{"formula": "Cu_2 on H-terminated α-cristobalite SiO₂(101) (Si-H density 4.9 nm⁻²)", "case": "lowest-energy isomer identified, without surface reaction", "xc": "PBEsol", "remark": "the same calculation in r2SCAN+rVV10 missed its lab check", "Eb = [n E_adatom/slab − E_cluster/slab − (n − 1) E_slab]/n [eV]": 1.56, "detachment energy of one atom to an isolated adatom [eV]": 3.11, "per-atom energy with the bulk metal as zero [eV]": 2.30, "energy released per atom on forming the adsorbed cluster from free gas-phase atoms (positive if exothermic) [eV]": 1.77}
{"formula": "diamond cubic silicon", "sg": "Fd-3m", "case": "point defect Mg_Si, charge +1, spin 3/2, about Td symmetry, nucleus: Si with 4 Si at 2.35 to 2.36 Å, 7.73 Å from the atom with the most spin, mean of 12 alike", "xc": "PBEsol on HSE06 geometries", "remark": "a mean over unlike nuclei or directions", "local spin population from Voronoi analysis [electrons]": 0.017}